DFT results

Compound & System & Functional & Remark & Molecular adsorption energy (negative if bound) [eV] \\
\hline
OH-terminated amorphous SiO$_2$ (4.1 OH nm⁻²) & H2 adsorbed on a full inhibitor layer of pivalic acid (bound by tBuCOOH + OH* → C5H9O2* + H2O; 2.8 per nm²), 1.45 nm² surface unit cell & ωB97M-V//r2SCAN+rVV10 & r2SCAN+rVV10 missed its lab check on layers' densities and losses; one patch of a glass that a learned potential made; the slab has a lower form & -0.13 \\